First-principles data

[PBEsol ΔSCF on r2SCAN+rVV10 geometries] beta-Si3N4 (0001) (clean surface), surface Si atom (bonded to H and 3 N; 0.2 Å below the adsorbate-free surface's top heavy atom) beside reacted EtSH (split into C2H5S (on N and Si) and H (on Si)), adsorbate coverage of 0.67 per nm² (remark: its lab check passed, but had no case like this; the surface is metastable, as it has a lower form; other products may be lower): Si 2p3/2 XPS peak position on a binding-energy scale zeroed at the adsorbate-free surface's vacuum level and calibrated with one measured line = 107.22 eV, silicon 2p3/2 core-electron binding energy shift (ΔCEBE) from the same level in the substrate = 0.49 eV